Computed values

orthorhombic BaNi2Ge (Pmmn) by DFT-r2SCAN -> shear modulus 24.6 GPa, modulus of elasticity in tension 65.6 GPa, Poisson's ratio (μ) 0.33, calculated density 6.63 g/cm3, bulk modulus (K) 64.6 GPa, universal anisotropy index A^U 2.6
rhombohedral SrCuGaAl (R3m) by DFT-r2SCAN -> Sr 4d partial density of states at the Fermi level per eV per Sr atom 0.50, Cu 3d partial density of states at the Fermi level per eV per Cu atom 0.074, Ga 4s partial density of states at the Fermi level per eV per Ga atom 0.030, Ga 4p partial density of states at the Fermi level per eV per Ga atom 0.40, Al 3p partial density of states at the Fermi level per eV per Al atom 0.37
Ra2GdPaO6 (Fm-3m) by DFT-r2SCAN -> average Bader charge of Ra 1.62 e, average Bader charge of Gd 2.13 e, average Bader charge of Pa 2.88 e, average Bader charge of O -1.37 e
CsCO2N6 (P21/c) by r²SCAN shifted to the HSE06 gap -> real part of the refractive index for E ∥ b at 589 nm 1.60, refractive index along a* (λ = 589 nm) 1.73, n (E ∥ c, λ = 589 nm) 1.87